DFT results

When La3Ni2Rh4 [P-1] is calculated with r2SCAN, the theoretical band gap is 0.00 eV.
We ran HSE06 on orthorhombic Ce2ZrS5 [Pnma] and found that its theoretical band gap is 1.72 eV.
We ran HSE06 on Rb3Ag2PdBr9 [P-3m1] and found that its theoretical band gap is 0.00 eV.
When orthorhombic KNpF4 [Cmmm] is calculated with HSE06, the theoretical band gap is 3.52 eV.
We ran HSE06 on rhombohedral CaZnAsCl [R-3m] and found that its theoretical band gap is 1.78 eV.
When tetragonal Ca2IrInC [P4/mmm] is calculated with HSE06, the theoretical band gap is 0.00 eV.
When Cu6CmO8Cl [Fm-3m] is calculated with HSE06, the theoretical band gap is 0.00 eV.
When monoclinic La2FeC2 [C2/m] is calculated with r2SCAN, the theoretical band gap is 0.00 eV.